Calculated properties

Q: What does r2SCAN+rVV10 on rev-vdW-DF2 geometries give for an ordered monolayer of the carboxylic acid C7HF5O2 (R-COOH → RCOO* + ½ H2, R = pentafluorophenyl) on clean RuAl(110) surface (3.19 molecules per nm², 2 per cell) (remark: this kind of calculation missed its lab check; r2SCAN+rVV10's magnetism here may be an artefact; such changes were mostly too negative)?
A: The change in work function on coating is 0.19 eV.

Task: estimate the r2SCAN+rVV10 on rev-vdW-DF2 geometries result for an ordered monolayer of the sulfonic acid C4H10O3S (R-SO3H → RSO3* + ½ H2, R = butyl) on Au(111) (clean surface) (3.92 molecules per nm², 2 per cell) (remark: this kind of calculation missed its lab check; such changes were mostly too negative; without the herringbone reconstruction).
Answer: change in work function on coating -0.14 eV

Q: What does rev-vdW-DF2 give for an ordered monolayer of the aminosilane C15H35NOSi (O-H* + R-SiMe2(NMe2) → O-SiMe2R* + HNMe2, R = 11-hydroxyundecyl) on hydroxylated α-Al2O3(0001), with 15.3 bridging OH per nm² (2.04 molecules per nm², 2 per cell) (remark: this kind of calculation missed its lab check; such changes were mostly too negative)?
A: The change in work function on coating (the step in the vacuum level, with no band bending) is 0.16 eV.

Q: What does BEEF-vdW on rev-vdW-DF2 geometries give for an ordered monolayer of the alkyne C8H6 (Si-H* + R-C≡CH → Si-CH=CHR*, R = phenyl) on Si(110), with one H on each top Si atom (3.19 molecules per nm², 2 per cell) (remark: this kind of calculation missed its lab check; such changes were mostly too negative)?
A: The change in work function on coating (the step in the vacuum level, with no band bending) is -0.65 eV.

Task: estimate the optB88-vdW on rev-vdW-DF2 geometries result for an ordered monolayer of the alkyne C14H26 (R-C≡CH → RCC* + ½ H2, R = dodecyl) on bare Ta(110) (5.21 molecules per nm², 2 per cell) (remark: this kind of calculation missed its lab check; such changes were mostly too negative; noisy by about 0.05 eV).
Answer: change in work function on coating -0.89 eV

Q: What does optB88-vdW on rev-vdW-DF2 geometries give for an ordered monolayer of the thiol C12H26S (R-SH → RS* + H*, R = dodecyl, H* on a surface anion) on clean RuO₂(110) surface (5.1 molecules per nm², 2 per cell) (remark: this kind of calculation missed its lab check; r2SCAN+rVV10's magnetism here may be an artefact; such changes were mostly too negative; noisy by about 0.05 eV; a packing that reacted further is lower, so the layer may not last; without spin, though the layer may be magnetic)?
A: The change in work function on coating is -2.13 eV.

Q: What does optB88-vdW on rev-vdW-DF2 geometries give for an ordered monolayer of the carboxylic acid C8H8O2 (R-COOH → RCOO* + ½ H2, R = benzyl) on clean TiN(100) surface (3.2 molecules per nm², 2 per cell) (remark: this kind of calculation missed its lab check; such changes were mostly too negative; noisy by about 0.05 eV)?
A: The change in work function on coating is 0.30 eV.

Q: What does BEEF-vdW on rev-vdW-DF2 geometries give for an ordered monolayer of the carboxylic acid C13H26O2 (R-COOH → RCOO* + H*, R = dodecyl, H* on a surface anion) on bare hex-La₂O₃(0001) (3.74 molecules per nm², 2 per cell) (remark: this kind of calculation missed its lab check; such changes were mostly too negative; includes a rearrangement of the surface)?
A: The change in work function on coating (the step in the vacuum level, with no band bending) is -0.87 eV.

Q: What does optB88-vdW on rev-vdW-DF2 geometries give for an ordered monolayer of the silanetriol C7H10O3Si (O-H* + R-Si(OH)3 → O-Si(OH)2R* + H2O, R = benzyl) on β-Si₃N₄(0001) terminated with 6.0 OH nm⁻² and 6.0 NH nm⁻² (4 molecules per nm², 2 per cell) (remark: this kind of calculation missed its lab check; such changes were mostly too negative; the silanes aren't cross-linked)?
A: The change in work function on coating (the step in the vacuum level, with no band bending) is -1.19 eV.

Q: What does rev-vdW-DF2 give for an ordered monolayer of the alcohol C8H18O (R-OH → RO* + ½ H2, R = octyl) on Rh(111) (clean surface) (5.36 molecules per nm², 1 per cell) (remark: this kind of calculation missed its lab check; such changes were mostly too negative)?
A: The change in work function on coating is -1.66 eV.

Task: estimate the r2SCAN+rVV10 on rev-vdW-DF2 geometries result for an ordered monolayer of the amine C12H27N (R-NH2 → RNH2*, R = dodecyl) on bare Ag(111) (4.63 molecules per nm², 1 per cell) (remark: this kind of calculation missed its lab check; such changes were mostly too negative).
Answer: change in work function on coating -2.47 eV

Q: What does r2SCAN+rVV10 on rev-vdW-DF2 geometries give for an ordered monolayer of C6H6O (R-OH → RO* + H*, R = phenyl, H* on a surface anion) on clean rutile TiO₂(110) (2.61 molecules per nm², 1 per cell) (remark: this kind of calculation missed its lab check; sensitive to the slab's thickness; such changes were mostly too negative)?
A: The change in work function on coating (the step in the vacuum level, with no band bending) is -1.07 eV.

Q: What does BEEF-vdW on rev-vdW-DF2 geometries give for an ordered monolayer of the thiol C12H10S (R-SH → RS* + ½ H2, R = biphenyl-4-yl) on bare Al(111) (3.63 molecules per nm², 1 per cell) (remark: this kind of calculation missed its lab check; such changes were mostly too negative; a thicker slab binds a little more weakly)?
A: The change in work function on coating is -0.52 eV.

Task: estimate the BEEF-vdW on rev-vdW-DF2 geometries result for an ordered monolayer of the alcohol C8H18O (R-OH → RO* + H*, R = octyl, H* on a surface anion) on bare (1̄11)-oriented monoclinic ZrO₂ surface (4.51 molecules per nm², 2 per cell) (remark: this kind of calculation missed its lab check; such changes were mostly too negative; protons moved, so the layer isn't quite the equation's product).
Answer: change in work function on coating (the step in the vacuum level, with no band bending) -1.45 eV

Task: estimate the BEEF-vdW on rev-vdW-DF2 geometries result for an ordered monolayer of the thiol C18H38S (R-SH → RS* + ½ H2, R = octadecyl) on Ni(111) (clean surface) (5.5 molecules per nm², 2 per cell) (remark: this kind of calculation missed its lab check; such changes were mostly too negative).
Answer: change in work function on coating -1.65 eV

Q: What does r2SCAN+rVV10 on rev-vdW-DF2 geometries give for an ordered monolayer of the carboxylic acid C9H18O2 (R-COOH → RCOO* + H*, R = octyl, H* on a surface anion) on bare AlN(10-10) (2.59 molecules per nm², 2 per cell) (remark: this kind of calculation missed its lab check; such changes were mostly too negative)?
A: The change in work function on coating (the step in the vacuum level, with no band bending) is -1.51 eV.

Q: What does r2SCAN+rVV10 on rev-vdW-DF2 geometries give for an ordered monolayer of the carboxylic acid C7HF5O2 (R-COOH → RCOO* + ½ H2, R = pentafluorophenyl) on Cu(100) (clean surface) (3.94 molecules per nm², 2 per cell) (remark: this kind of calculation missed its lab check; such changes were mostly too negative)?
A: The change in work function on coating is 0.51 eV.

Task: estimate the rev-vdW-DF2 result for an ordered monolayer of the carboxylic acid C7HF5O2 (R-COOH → RCOO* + ½ H2, R = pentafluorophenyl) on bare Ir(111) (3.93 molecules per nm², 2 per cell) (remark: this kind of calculation missed its lab check; such changes were mostly too negative).
Answer: change in work function on coating -0.44 eV

Q: What does optB88-vdW on rev-vdW-DF2 geometries give for an ordered monolayer of the sulfonic acid C6H6O3S (R-SO3H → RSO3* + ½ H2, R = phenyl) on Mo(110) (clean surface) (3.58 molecules per nm², 1 per cell) (remark: this kind of calculation missed its lab check; such changes were mostly too negative; noisy by about 0.05 eV)?
A: The change in work function on coating is -2.72 eV.

Q: What does r2SCAN+rVV10 on rev-vdW-DF2 geometries give for an ordered monolayer of the carboxylic acid C5H10O2 (R-COOH → RCOO* + H*, R = butyl, H* on a surface anion) on clean rutile GeO₂(110) (3.74 molecules per nm², 2 per cell) (remark: this kind of calculation missed its lab check; sensitive to the slab's thickness; such changes were mostly too negative)?
A: The change in work function on coating (the step in the vacuum level, with no band bending) is -2.48 eV.

Task: estimate the r2SCAN+rVV10 on rev-vdW-DF2 geometries result for an ordered monolayer of the phosphonic acid C11H25O3P (R-PO(OH)2 → RPO3H* + H*, R = undecyl, H* on a surface anion) on clean GaN(101̄0) surface (3.04 molecules per nm², 1 per cell) (remark: this kind of calculation missed its lab check; such changes were mostly too negative; protons moved, so the layer isn't quite the equation's product).
Answer: change in work function on coating (the step in the vacuum level, with no band bending) 0.56 eV

Task: estimate the BEEF-vdW on rev-vdW-DF2 geometries result for an ordered monolayer of the carboxylic acid C19H38O2 (R-COOH → RCOO* + ½ H2, R = octadecyl) on bare WC(0001), ending in W (3.9 molecules per nm², 2 per cell) (remark: this kind of calculation missed its lab check; such changes were mostly too negative; a carboxylate has bent over, and binds through its carbon too).
Answer: change in work function on coating -1.26 eV

Task: estimate the r2SCAN+rVV10 on rev-vdW-DF2 geometries result for an ordered monolayer of the thiol C11H24S (R-SH → RS* + H*, R = undecyl, H* on a surface anion) on bare rutile SnO2(110) (4.66 molecules per nm², 2 per cell) (remark: this kind of calculation missed its lab check; sensitive to the slab's thickness; such changes were mostly too negative; may be far off, as the layer closes the slab's gap).
Answer: change in work function on coating (the step in the vacuum level, with no band bending) -2.35 eV

Task: estimate the rev-vdW-DF2 result for an ordered monolayer of the phosphonic acid C8H19O3P (R-PO(OH)2 → RPO3H* + ½ H2, R = octyl) on bare Nb(110) (4.34 molecules per nm², 1 per cell) (remark: this kind of calculation missed its lab check; such changes were mostly too negative).
Answer: change in work function on coating -2.32 eV

Task: estimate the BEEF-vdW on rev-vdW-DF2 geometries result for an ordered monolayer of the carboxylic acid C7H6O2 (R-COOH → RCOO* + ½ H2, R = phenyl) on clean TiC(100) surface (3.06 molecules per nm², 2 per cell) (remark: this kind of calculation missed its lab check; such changes were mostly too negative).
Answer: change in work function on coating -0.61 eV

Task: estimate the optB88-vdW on rev-vdW-DF2 geometries result for an ordered monolayer of the thiol C12H26S (R-SH → RS* + H*, R = dodecyl, H* on a surface anion) on clean MgO(100) surface (4.55 molecules per nm², 2 per cell) (remark: this kind of calculation missed its lab check; such changes were mostly too negative; protons moved, so the layer isn't quite the equation's product).
Answer: change in work function on coating (the step in the vacuum level, with no band bending) 0.53 eV

Task: estimate the optB88-vdW on rev-vdW-DF2 geometries result for an ordered monolayer of the aminosilane C15H35NSi (O-H* + R-SiMe2(NMe2) → O-SiMe2R* + HNMe2, R = undecyl) on 4H-SiC(0001), with one OH on each top Si atom (3.05 molecules per nm², 1 per cell) (remark: this kind of calculation missed its lab check; on the hexagonally stacked one of this polytype's two terraces; such changes were mostly too negative; the uncoated slab has two close forms, which differ in work function; the reference surface relaxed to a lower form).
Answer: change in work function on coating (the step in the vacuum level, with no band bending) -0.56 eV

Task: estimate the optB88-vdW on rev-vdW-DF2 geometries result for an ordered monolayer of the amine C12H27N (R-NH2 → RNH2*, R = dodecyl) on bare CoSi2(111), ending in a Si-Co-Si trilayer (5.47 molecules per nm², 2 per cell) (remark: this kind of calculation missed its lab check; such changes were mostly too negative; noisy by about 0.05 eV; not every molecule is bonded to the surface).
Answer: change in work function on coating -2.67 eV

Q: What does BEEF-vdW on rev-vdW-DF2 geometries give for an ordered monolayer of the sulfonic acid C8H18O3S (R-SO3H → RSO3* + H*, R = octyl, H* on a surface anion) on bare tetragonal SrTiO3(001), TiO2-ended (3.3 molecules per nm², 1 per cell) (remark: this kind of calculation missed its lab check; such changes were mostly too negative)?
A: The change in work function on coating (the step in the vacuum level, with no band bending) is -1.06 eV.

Q: What does optB88-vdW on rev-vdW-DF2 geometries give for an ordered monolayer of the carboxylic acid C12H22O2 (R-COOH → RCOO* + ½ H2, R = undec-10-enyl) on clean NiAl(110) surface (3.46 molecules per nm², 2 per cell) (remark: this kind of calculation missed its lab check; such changes were mostly too negative; noisy by about 0.05 eV)?
A: The change in work function on coating is -1.35 eV.

Q: What does BEEF-vdW on rev-vdW-DF2 geometries give for an ordered monolayer of the amine C8H19N (R-NH2 → RNH2*, R = octyl) on Ti(0001) (clean surface) (3.85 molecules per nm², 2 per cell) (remark: this kind of calculation missed its lab check; r2SCAN+rVV10's magnetism here may be an artefact; such changes were mostly too negative; without spin, though the layer may be magnetic)?
A: The change in work function on coating is -2.38 eV.

Q: What does r2SCAN+rVV10 on rev-vdW-DF2 geometries give for an ordered monolayer of the carboxylic acid C9H18O2 (R-COOH → RCOO* + ½ H2, R = octyl) on bare tetragonal W₂N(001), of the β-Mo₂N type (5.46 molecules per nm², 1 per cell) (remark: this kind of calculation missed its lab check; such changes were mostly too negative)?
A: The change in work function on coating is -1.50 eV.